First-principles data

[r²SCAN+rVV10] Si0.5Ge0.5(100) surface with OH bound to the Si atom and H to the Ge atom of each dimer, on alternating sides of the row, O atom (bonded to Ru; one of 2 alike) of intact adsorbed RuO4, coverage = 0.82/nm2 (remark: one random arrangement of the alloy; at best metastable, as a reacted form is lower; a bond of the surface opens): bonded O–Ru distance = 1.67 Å, z coordinate relative to the highest non-hydrogen atom of the slab without adsorbate = 2.8 Å